amorphous InGaZnO4 of low density (5.53 g/cm³), O atom (bonded to 3 In; to 4 In without the defect; 2.38 Å from the defect) at an O vacancy (charge 0; the missing O was bonded to 3 In and 1 Ga; nearest metals In at 1.7 Å, Ga at 1.8 Å, In at 2.4 Å, In at 2.6 Å and Zn at 3.3 Å)
functional: r²SCAN
remark: not checked against measurements; a learned potential made the glass; with the core hole its sign may differ
initial-state O 1s core-level binding energy shift relative to the O average in the defect-free film: -0.06 eV
initial-state O 1s core-level binding energy shift relative to the same atom in the defect-free structure: 0.10 eV